Au2Ag3In2 (C2/m), palladium atom occupying a silver lattice site (Pd_Ag) (next to 5 Ag, 4 Au and 3 In), sublattice concentration 1/12 | PET-OMat-S (machine-learned potential) | energy of substitution -0.47 eV
La2Zn3AlGe4 (C222), Ni substituting for Ge (site 1 of 3), 1 in 12 | r²SCAN+rVV10 | energy of substitution -0.67 eV
Ti2TaSb (P4_2/mmc), hafnium atom occupying a tantalum lattice site (Hf_Ta), sublattice concentration 1/8 | r2SCAN | energy of substitution -0.11 eV
LaRhAl5 (P4/mmm), gallium atom occupying an aluminum lattice site (Ga_Al) (3-fold site), sublattice concentration 1/20 | HSE06 | energy of substitution 0.05 eV